[PBEsol] Au3Sb2 (Ibam), P substituting for Sb, 25% P: lattice parameter along the a axis = 6.438 Å, lattice parameter b = 11.04 Å, unit cell dimension c = 5.882 Å, mean dopant-site bond length (CN = 7) = 2.654 Å, relative change in volume per atom = -5.148 %
[r2SCAN] tetragonal BaAuIn₂Si (100) surface (I4mm, no. 107), 4.6 Å film: mean distance to the closest neighbouring atom = 2.772 Å, film thickness (nucleus to nucleus) = 2.838 Å, minimum nearest-neighbour distance = 2.471 Å
[HSE12s] K4IBrCl2F4 (Amm2): calculated VBM–CBM gap = 3.49 eV
[GAM] ZrTiSn (I4/mmm), (100) surface, 7.9 Å film: WF = 3.92 eV
[HISS] CuAl7 (P4/mmm) (remark: doubtful): DOS within ~0.4 eV of E_F = 0.278 states/eV per atom
[r2SCAN] rhombohedral Mn₃Co₃Si₂ (11-20) surface (R3m, no. 160), 7.9 Å film: surface energy per unit area = 1.91 J m⁻²
[HSE06] trigonal Ga₅AlAs₃Sb₃ (P3m1, no. 156), neutral antisite As on the Ga sublattice (AsGa) (site 3 of 5), 48-atom cell: calculated gap between the highest occupied and lowest unoccupied levels = 0.000 eV
[r2SCAN] rhombohedral Na₂PbMnBr₆ (R3, no. 146), neutral vacant Na site (VNa) (site 1 of 2), 30-atom cell: mean radial displacement of the defect's first coordination shell (positive outward) = 0.036 Å, max. displacement of host atoms = 0.338 Å
[r²SCAN+SOC] tetragonal LaIr₂SnGe (P4/nmm, no. 129), Al-for-Ge substitution (AlGe), 1 in 8 (remark: doubtful: it includes the strain energy of another functional's geometry): substitutional energy = -0.20 eV
[r²SCAN+rVV10] hexagonal BaCaNi₄Ge₂ (P-6m2, no. 187), Cu-for-Ni substitution (CuNi) (6-fold site), 1 in 16 (remark: doubtful: it includes the strain energy of another functional's geometry): substitutional energy = 0.17 eV
[LDA] NbW3S7Se (P3m1), Bi substituting for Se, 1 in 4: DOS within ~0.4 eV of E_F = 0.157 states/eV per atom
[r2SCAN] PdCu3Ga3 (P63/m): average volume per atom = 13.5 A^3/atom
[r²SCAN+SOC] Au2AgIn (I-4m2), (100) surface, 4.1 Å film: calculated VBM–CBM gap = 0.00 eV
[PBEsol] chalcopyrite CdSnAs₂, Bi-for-Cd substitution (BiCd), 1 in 8: substitutional energy = 1.52 eV
[LDA] Ruddlesden-Popper Sr₂TiO₄ (I4/mmm, no. 139), Ru-for-Ti substitution (RuTi), 1 in 5 (remark: doubtful: it includes the strain energy of another functional's geometry): substitutional energy = 6.67 eV
[r²SCAN+rVV10] monoclinic AlIn₃B₄Sb₆As₂ (Cm, no. 8): formation energy from the elements = 0.25 eV per atom
[LDA] rhombohedral Ga₃Al₂P₃Sb₂ (11-20) surface (R3m, no. 160), 6.1 Å film: ionization potential (IP) = 5.26 eV
[HSE06] tetragonal WCo₂Pt (100) surface (I-4m2, no. 119), 3.7 Å film: calculated VBM–CBM gap = 0.00 eV
[HSE06+D3] trigonal CuI (P-3m1, no. 164), isolated sheet, 2 layers: cleavage energy E_cl = 0.19 J m⁻²
[OFR2] Co₂Se₃, (0001) surface slab, about 10 Å thick (remark: doubtful: the cell's symmetry or starting geometry may have kept it from a lower structure): calculated VBM–CBM gap = 0.00 eV
[r²SCAN+rVV10] orthorhombic B₃PN₂ (Cmcm, no. 63): average bond length from P to its 3 closest atoms = 1.819 Å
[HSE06] Ca4LaB3O10 (Cm), S substituting for O (site 2 of 6), 5% S: calculated widest band gap in the vicinity of the Fermi level = 5.724 eV, calculated gap between the highest occupied and lowest unoccupied levels = 5.724 eV
[PBEsol] tetragonal TiV₅W₂ (I4/mmm, no. 139): DOS within ~0.4 eV of E_F = 1.380 states/eV per atom
[optPBE-vdW] CdSnZn2Te4 (C2/m), (100) surface, 13.7 Å film (remark: doubtful: it includes the strain energy of another functional's geometry): surface energy per unit area = 0.32 J m⁻²